First-principles data

According to r²SCAN+rVV10, the etch step (*O)3Sn(OH) + HF(g) → (*O)3SnF + H2O(g) (HF replacing OH; Sn in place of the reacting Si atom) on α-cristobalite SiO2(101) with 4.9 single silanols per nm² (1.63 nm² cell) (remark: this method missed its lab check on barriers; a higher saddle may lie on the way; the saddle covers only a later part of the step; the saddle covers only part of the step) has a reverse activation energy relative to the adsorbed products of 0.09 eV.

According to LAK on r²SCAN geometries, an O atom (bonded to 1 In, 1 Ga and 2 Zn; 2.87 Å from the defect) at an O vacancy holding one H (charge +1; as H on metal; the missing O was bonded to 2 In and 1 Ga; nearest metals Ga at 2.0 Å, In at 2.1 Å, In at 2.7 Å, Ga at 3.0 Å and Zn at 3.3 Å) in amorphous InGaZnO4 with a low mass density of 5.53 g cm⁻³ (remark: such values missed their lab check; a learned potential made the glass; the sign means little, as η is near 1) has a ¹⁷O C_Q of 2.91 MHz.

At the r²SCAN+rVV10//rev-vdW-DF2 level, Rh(CO)2* dissociation into Rh(CO)* and CO* on Rh(211) (remark: this method puts whole depositions too far uphill; the slab's lower magnetic state isn't used) shows a reaction energy with each species adsorbed separately of -0.10 eV.

At the ωB97X-D3(BJ) level, gaseous GaMe(OH)2⁻ (doublet, anion of: dihydroxo(methyl)gallium) shows a net Hirshfeld charge on the Ga atom of 0.10 e, a Hirshfeld partial charge on the methyl (Me) ligand of -0.31 e, a min. Hirshfeld charge, single OH ligand of -0.41 e, a highest net Hirshfeld charge of any hydroxido ligand of -0.39 e, a Hirshfeld spin density on Ga of 0.71 and a Hirshfeld spin on the Me ligand of 0.13.

At the HSE06 on r²SCAN geometries (VASP) level, S substituting for C at the (0001) single Shockley-type stacking fault, (3,1) in Zhdanov notation, in silicon carbide (SiC) (space group P63mc) (4H polytype, Zhdanov numbers counted towards the Si face, charge 0, relative to its hexagonal site in the bulk) (remark: not checked against measurements; a lower structure may be missing) shows a relative energy of the site with local cubic stacking 0.9 Å from the fault midplane on the cation-face side of -0.030 eV and a relative energy of the site in a cubic-stacked layer 1.6 Å from the fault centre towards the anion-terminated face of -0.381 eV.

According to RPBE//rev-vdW-DF2, CH2C_ads → CHC_ads + H_ads on silicon-terminated NbSi2(10-12) (remark: not checked against measurements) has a reaction energy with each species adsorbed separately of -0.12 eV.

According to PBE0-D3(BJ)//ωB97X-D3(BJ), the gas-phase dissociative electron attachment e⁻ + PGMEA → CH3OCH2C(CH3)OC(O)CH3 + H⁻ (parent molecule: 1-methoxy-2-propyl acetate) (remark: not checked against measurements) has a minimum energy thermochemically required for the reaction at 0 K of 3.38 eV.

At the harmonic transition-state theory on RPBE//rev-vdW-DF2 level, the reaction Mo((CH3)3CN)2(N(CH3)2)(NH3)* → Mo((CH3)3CN)2(NH3)* + N(CH3)2* on Mo/N-terminated β-Mo2N(001) (remark: the program warned about an electronic state; the barrier may be too low, as DFT didn't follow the whole path) shows a log10 of the forward rate coefficient in s⁻¹ at 200 °C of 6.0, a log10 of the forward rate coefficient in s⁻¹ at 300 °C of 7.4, a log10 of the forward rate coefficient in s⁻¹ at 400 °C of 8.3 and a log10(k_rev/s⁻¹) at 300 °C, per site at unit coverages of 1.3.

At the TASK level, a Si dangling bond (backed by two Si and one O) near the interface of HfO2/SiO2 on Si(001) (model 2) (0.6 Å into the Si from interface 1, the upper (001) face of Si against SiO2) (remark: one site in one model; one charge is only metastable; the same calculation in HSE06 failed its lab check) shows an ε(+1/0) − E_VBM, Si of -0.15 eV.

According to r²SCAN on r²SCAN+rVV10 geometries, a surface Si atom (bonded to 3 Co and 2 Si, and to O of the adsorbate; level with the adsorbate-free surface's top heavy atom; one of 2 alike) beside intact adsorbed Si(OEt)4 on clean Si-Co-Si trilayer-terminated CoSi2(111) (coverage 0.91 per nm²) has a Si Bader charge (ground state) of 1.06 e and a Bader charge of Si with the core hole (hole charge included) of 0.19 e.

According to r²SCAN on r²SCAN+rVV10 geometries, a surface O atom (bonded to H and 2 Zn; accepting an H bond from O; 0.1 Å above the adsorbate-free surface's top heavy atom) beside the adsorbed product of the step O-H* + Hf(NMe2)4 → O-Hf(NMe2)3* + HNMe2 on (0001) face of wurtzite-structure ZnO after hydroxylation, carrying 5.6 OH bridges per nm² (coverage 0.92 per nm²) (remark: the slab has an unscreened polarization field; the product may have lower forms) has an O Bader charge (ground state) of -1.28 e and a Bader charge of O with the core hole (hole charge included) of -0.82 e.

At the PBEsol on rescaled r²SCAN geometries level, one oxygen atom captured by a single vacancy in molybdenum (Mo) (space group Im-3m) (O next to 5 Mo, including the vacancy's formation, O taken from H2O with release of H2) (remark: not checked against measurements) shows an E_sol (no ZPE) of 2.64 eV and a zero-point-corrected dissolution energy (zero-point term from r²SCAN) of 2.42 eV.

At the r²SCAN level, the Br_O defect in alpha-aluminium oxide (in its lowest form at each charge) (remark: not checked against measurements) shows a lowest principal elastic dipole moment at charge +1 and E_F = E_v (positive sign: defect expands the lattice) of 16.5 eV, a middle eigenvalue of the elastic dipole tensor, charge state +1, E_F at the valence band maximum (positive for lattice expansion) of 23.8 eV and a P_max(q = +1, E_F = E_VBM), largest eigenvalue of the elastic dipole tensor (positive = expansion) of 38.5 eV.

According to CCSD(T)//ωB97X-D3(BJ), gaseous HNSi (name: iminosilylene) (remark: not checked against measurements; more diffuse functions might bind the anion more; the ion is at best metastable) has a negative-ion vertical detachment energy of 0.19 eV.

According to r²SCAN+rVV10, monoclinic (P21/c) ZrO2 with Y on 6.25% of the cation sites and Nb on 6.25% of the cation sites (stress-free, one quasi-random Zr28Y2Nb2O64 cell) has an effective coordination of O atoms of 3.4 and a mean bond length around O of 2.140 angstrom.

At the HSE06 level, Sn on Si's site next to a vacancy of Si in diamond cubic Si (space group Fd-3m) (net spin 1 μB at charge +1 and 2 μB at charge 0) (remark: it has rearranged away from the named sites; the spin is unsure) shows a ΔQ (+1/0) of 0.67 amu^½ Å and a maximum atomic displacement between charge states +1 and 0 of 0.04 angstrom.